First-principles data

Cu₅Si (pentacopper silicide) [P-62m, no. 189] by hybrid DFT (HSE06) => density of states within about 0.2 eV of the Fermi level 0.256 states/eV per atom
Mg3ZrAu2 [Pmc21] by PET-OMAD-S (machine-learned potential) (remark: doubtful: it relaxed to a cell whose proportions differ from the given one's by over 8%) => lowest optical phonon at the zone centre (negative if imaginary) 40.59 cm⁻¹
Mn2ZnC [P63/mmc], N substituting for C, 25% N by DFT (PBEsol) => lattice constant a 2.806 Å, lattice constant c 12.46 Å, mean distance from the doped site to its 6 nearest neighbours 1.924 Å, change in volume per atom -0.388 %
LaZrTe3 [C2/m], (001) surface, 9.4 Å film by PET-MAD-S 1.6 (machine-learned potential) => surface energy 0.28 J/m²
BaIn3Bi [I4mm], (100) surface, 9.8 Å film by HISS (remark: doubtful: the cells may differ in a second way, such as a distortion that only some of them made, so their differences needn't come from the stated change) => density of states within about 0.2 eV of the Fermi level 0.274 states/eV per atom
Hf₆ZrTi₂(10-10) slab [P6/mmm, no. 191], 8.4 Å slab by DFT (r2SCAN) => density of states within about 0.2 eV of the Fermi level 0.934 states/eV per atom
WFeIr₂ [P4/mmm, no. 123], neutral missing iron atom, 32-atom supercell, elemental reference states by DFT (r2SCAN) (remark: doubtful: it includes the strain energy of another functional's geometry) => formation energy 0.53 eV
ZrIrPt₂ [P4/mmm, no. 123], neutral missing zirconium atom, periodic cell with 32 atoms by DFT (r2SCAN) => mean outward shift of the defect site's first shell of neighbours -0.050 Å, largest shift of a host atom 0.062 Å